Simulation summary

[DFT-HSE06] NaHgS (C2/m, monoclinic) (remark: doubtful): me* = 0.29 m0
[DFT-PBEsol] Ti3Pd3Ge2Si (Imm2) (remark: doubtful): me* = 1.11 m0
[DFT-PBEsol] K2ScTlCl6 (R3, rhombohedral), R3 site ordering, fraction of unlike pairs = 80% (remark: doubtful): me* = 3.92 m0
[r2SCAN+rVV10] Zr3TiO8 (P-43m), at 7.5 GPa (remark: doubtful): me* = 1.98 m0
[DFT-PBEsol] Mg2BiSbO6 (R-3, rhombohedral): me* = 0.80 m0
[DFT-HSE06] LiAgC2 (P-6m2, hexagonal), biaxial ε∥ = -3%, (0001) plane: me* = 0.33 m0
[r2SCAN+D3(BJ)] α-arsenic tritelluride, uniaxially strained by +2% along [001]: me* = 0.12 m0; vs experiment: unstrained As2Te3 (C2/m): electron mass 0.36 m_e (300 K)
[DFT-r2SCAN] LiTaO3 (Pnma), at 3 GPa: me* = 1.12 m0